First-principles data

## Ca₄ZnTe₅ (R3̄m)
PET-MAD-S 1.6 (machine-learned potential) results
mean atomic volume: 30.7 Å³ per atom

## B8 barium oxide, ε_biax = -2.4% in the (112̄0) plane
r2SCAN+rVV10 results
mean atomic volume: 19.7 Å³ per atom

## Ba5Hf4O13 (I4/mmm), -1% uniaxial strain along [001]
DFT-PBEsol results
mean atomic volume: 14.8 Å³ per atom

## Hf2Pd3Au4 (C2/m), +2.4% uniaxial strain along [010]
GAM results
mean atomic volume: 17.8 Å³ per atom

## CoV (Pm3̄m), +0.5% [110] uniaxial strain
LAK results
mean atomic volume: 12.8 Å³ per atom

## Ca₂PdCuP₂ (P6̄m2)
OFR2 results
mean atomic volume: 18.9 Å³ per atom

## Au5In (P-62m)
DFT (LDA) results
mean atomic volume: 17.2 Å³ per atom

## La₂Ag₂AlInGa₄ (Pmm2)
DFT-r2SCAN results
mean atomic volume: 21.5 Å³ per atom

## Sc₄AgNi₂Hg (R3̄m)
DFT-HSE06 results
mean atomic volume: 18.4 Å³ per atom

## PdNiSn₂ (P2₁/m), at a pressure of 6 GPa
DFT-PBEsol results
mean atomic volume: 16.8 Å³ per atom

## Mg₆Si₂NF (Fm3̄m)
TPSS results
mean atomic volume: 15.8 Å³ per atom

## PbSi5 (Fmm2), -1% uniaxial strain along [100]
SevenNet-0 (machine-learned potential) results
mean atomic volume: 25.4 Å³ per atom

## In5GaSb6 (C222), +1% biaxial strain in the (010) plane
DFT-PBEsol results
mean atomic volume: 33.9 Å³ per atom

## FeN₃O₃Br (P6₃mc)
HSE06+D3 results
mean atomic volume: 18.4 Å³ per atom

## Nb2TaV2Al (C2/m)
DFT-r2SCAN results
mean atomic volume: 16.2 Å³ per atom

## Sc₆Zn₆SnPb₂ (C2/m)
DFT-PBEsol results
mean atomic volume: 19.0 Å³ per atom

## CrAs2 (Pa-3)
DFT-r2SCAN results
mean atomic volume: 18.9 Å³ per atom

## NbRuN (P4/nmm)
MACE-MPA-0 (machine-learned potential) results
mean atomic volume: 12.2 Å³ per atom

## Ir2C (Pnnm)
DFT-r2SCAN results
mean atomic volume: 12.1 Å³ per atom

## CoTe (cobalt(II) telluride) (I4̄m2)
SevenNet-0 (machine-learned potential) results
mean atomic volume: 22.7 Å³ per atom

## Fe₅Co₂Ni (Cmm2), -1% [100] uniaxial strain
PET-OMat-S (machine-learned potential) results
mean atomic volume: 11.4 Å³ per atom

## CsK₂AsO₄ (I4̄2m), +1% [110] uniaxial strain
DFT-HSE06 results
mean atomic volume: 20.6 Å³ per atom

## Cu₄AgAl₅ (P4/mmm)
AM05 results
mean atomic volume: 13.7 Å³ per atom

## TiMoS₄ (P6̄m2)
rev-vdW-DF2 results
mean atomic volume: 18.3 Å³ per atom